First-principles data

The neutral Te self-interstitial in orthorhombic W₂TiMoTe₈ (space group Pmm2) (24-atom supercell, referenced to the pure elements) was studied in r2SCAN+rVV10 (remark: doubtful: a reported test of magnetic order or of stability may not show what is said of it), where its formation energy equals 2.7 eV.
A neutral vacant Ta site (next to 3 C and 3 N) in trigonal Ta₂CN (space group P3̄m1) (32-atom supercell, referenced to the pure elements) was studied in vdW-DF3-opt2 (remark: doubtful: it includes the strain energy of another functional's geometry), where its formation energy equals 3.5 eV.
A neutral Ni-on-Ga antisite (next to 3 Ni and 3 Pd) in trigonal La₂Pd₃NiGa₂ (space group P3m1) (32-atom supercell, referenced to the pure elements) was studied in MACE-MPA-0 (machine-learned potential), where its formation energy equals 1.3 eV.
A neutral vacant Zr site in tetragonal ScZr₂InN (space group P4/mmm) (30-atom supercell, referenced to the pure elements) was studied in r²SCAN, where its formation energy equals 1.3 eV.
A neutral vacant Pd site in rhombohedral Pt₅Pd₃ (space group R3̄m) (Pd-rich environment, 32 atoms per supercell) was studied in vdW-DF3-opt1 (remark: doubtful: it includes the strain energy of another functional's geometry), where its formation energy equals 1.1 eV.
A neutral vacant Mo site in hexagonal TiMo₂TaS₈ (space group P6̄m2) (36-atom supercell, referenced to the pure elements) was studied in PET-OMat-S (machine-learned potential) (remark: doubtful: it includes the strain energy of another functional's geometry), where its formation energy equals 5.9 eV.
A neutral Tl-on-K antisite in orthorhombic K₂TlCl₃ (space group Immm) (30-atom supercell, referenced to the pure elements) was studied in r2SCAN+rVV10, where its formation energy equals 2.2 eV.
A neutral Ga-on-Al antisite (site 4 of 4) in orthorhombic InGa₂Al₅N₈ (space group Pmm2) (32-atom supercell, referenced to the pure elements) was studied in AM05 (remark: doubtful: it includes the strain energy of another functional's geometry), where its formation energy equals 2.4 eV.
A neutral F interstitial in orthorhombic Al₆P₂As₃Sb (space group Pmm2) (24-atom supercell, referenced to the pure elements) was studied in SevenNet-0 (machine-learned potential), where its formation energy equals -2.6 eV.
Within r²SCAN, a neutral Bi-on-Mg antisite (10-fold site) in hexagonal Mg₆AuBi₂ (space group P6̄2m) (27-atom supercell, referenced to the pure elements) is found to have a formation energy of 1.5 eV.
Within SCAN, a neutral S interstitial in HgZnS2 (space group Pm) (24-atom cell, from the pure elements) (remark: doubtful: it includes the strain energy of another functional's geometry) is found to have a formation energy of 1.7 eV.
Within GGA-PBEsol, a neutral vacant Si site in monoclinic Ag₂SiTe₃ (space group P2₁/c) (24-atom supercell, referenced to the pure elements) is found to have a formation energy of 1.4 eV.
A neutral C interstitial in orthorhombic Ca₃PdGe₃ (space group Cmcm) (28-atom supercell, referenced to the pure elements) was studied in MS-B86bl (remark: doubtful: it includes the strain energy of another functional's geometry), where its formation energy equals 2.2 eV.
A neutral Cu-on-Pd antisite (site 3 of 5) in TaPd14Cu (space group P4/mmm) (32-atom cell, from the pure elements) was studied in r²SCAN, where its formation energy equals 0.0 eV.
A neutral vacant C site (site 4 of 4) in monoclinic Hf₅Ta₂C₇ (space group C2/m) (42-atom supercell, referenced to the pure elements) was studied in PET-OMAD-S (machine-learned potential), where its formation energy equals 1.5 eV.
A neutral vacant Cs site in elpasolite Cs₂NaSbCl₆ (30-atom supercell, referenced to the pure elements) was studied in r2SCAN+D4 (remark: doubtful: it includes the strain energy of another functional's geometry), where its formation energy equals 5.1 eV.
Within vdW-DF2, a neutral O interstitial in Mo4P3As5 (space group Cm) (36-atom cell, from the pure elements) (remark: doubtful: it includes the strain energy of another functional's geometry) is found to have a formation energy of -0.7 eV.
A neutral vacant S site in monoclinic ZrSSe (space group P2/m) (24-atom supercell, referenced to the pure elements) was studied in MS-PBEl (remark: doubtful: it includes the strain energy of another functional's geometry), where its formation energy equals 2.9 eV.
A neutral Al vacancy (site 4 of 5) in InAl5N5As (space group P3m1) (36-atom cell, from the pure elements) was studied in TM (remark: doubtful: it includes the strain energy of another functional's geometry), where its formation energy equals 3.5 eV.
Within HSE, a neutral vacant Ge site in tetragonal Sc₂V₂Ge₂N (space group I4/mmm) (35-atom supercell, referenced to the pure elements) (remark: doubtful: it includes the strain energy of another functional's geometry) is found to have a formation energy of 1.6 eV.
The neutral F self-interstitial in cubic lutetium fluoride (space group Pm3̄m) (Lu-rich environment, 32 atoms per supercell) was studied in r²SCAN, where its formation energy equals 6.1 eV.
A neutral vacant Sr site in a sheet of SrGe₂As₂ (35-atom supercell, referenced to the pure elements) was studied in r²SCAN, where its formation energy equals 3.1 eV.
A neutral Al vacancy (site 2 of 3) in Ga3Al3As5Sb (space group Pm) (24-atom cell, from the pure elements) was studied in r2SCAN+rVV10 (remark: doubtful), where its formation energy equals 2.8 eV.
The neutral O self-interstitial in trigonal actinium oxide (space group P3̄m1) (Ac-rich environment, 30 atoms per supercell) was studied in HSE (remark: doubtful: it includes the strain energy of another functional's geometry), where its formation energy equals 5.9 eV.
A neutral vacant In site (12-fold site) in tetragonal CaPt₂In₇ (space group I4/mmm) (30-atom supercell, referenced to the pure elements) was studied in SOGGA (remark: doubtful: it includes the strain energy of another functional's geometry), where its formation energy equals 1.5 eV.
A neutral vacant Ru site (next to 2 Pt and 10 Ru) in hexagonal Ru₅Pt (space group P6̄2m) (Ru-rich environment, 36 atoms per supercell) was studied in r2SCAN+SOC, where its formation energy equals 2.1 eV.
Within r2SCAN+SOC, a neutral vacant Ba site in orthorhombic barium monosilicide (space group Pnma) (Si-rich environment, 32 atoms per supercell) is found to have a formation energy of 1.1 eV.
Within r²SCAN, a neutral O interstitial in hexagonal TiNbWN₃ (space group P6̄) (36-atom supercell, referenced to the pure elements) is found to have a formation energy of 4.3 eV.
Within HSE, a neutral O interstitial in trigonal Ba₂SrAu₆ (space group P3̄1m) (27-atom supercell, referenced to the pure elements) (remark: doubtful: it includes the strain energy of another functional's geometry) is found to have a formation energy of -1.8 eV.
The neutral La self-interstitial in tetragonal La₈SiSb₅ (space group I4̄) (28-atom supercell, referenced to the pure elements) was studied in GGA-PBEsol, where its formation energy equals 1.9 eV.
Within r2SCAN+D3(BJ), a neutral vacant Mg site in rhombohedral Ca₂Mg₃Zn (space group R3̄m) (24-atom supercell, referenced to the pure elements) (remark: doubtful) is found to have a formation energy of 1.1 eV.
A neutral In interstitial in In5GaAs3Sb3 (space group P3m1) (36-atom cell, from the pure elements) was studied in GGA-PBEsol, where its formation energy equals 1.6 eV.